At the r2SCAN+rVV10 level, the etch step (*O)3GeF + HF(g) + H2O(g) → (*O)2GeF2 + *OH + H2O(g) (HF breaking the Ge-O back bond, with H2O as the proton's relay; Ge in place of the reacting Si atom) on α-cristobalite SiO2(101) with 4.9 single silanols per nm² (1.63 nm² cell) shows a zero-point correction to the co-adsorption energy of both molecules before reaction of 0.19 eV.